DFT results

## rhombohedral ordered Cd0.75Hg0.25S0.5Se0.5 (R3m), (11-20) surface, 4.2 Å film
HSE12 results
valence band maximum below the vacuum level: 6.47 eV

## monoclinic ordered AlP0.8Sb0.2 (Cm), (010) surface, 5.9 Å film
HSE12s results
valence band maximum below the vacuum level: 5.89 eV